Task: estimate the r2SCAN+rVV10 result for KCe₂Ag₃S₆ (space group C2/m, #12).
Answer: formation energy per atom -1.2 eV per atom

Q: What does r2SCAN give for Tl₂W₂O₇ (space group P2₁/c, #14)?
A: The formation energy per atom is -2.0 eV per atom.

Q: What does r2SCAN give for Na₄Mn₃NbS₈ (space group R-3m, #166)?
A: The formation energy per atom is -1.2 eV per atom.

Q: What does r2SCAN+rVV10 give for KIn₅Te₈ (space group C2/m, #12)?
A: The formation energy per atom is -0.5 eV per atom.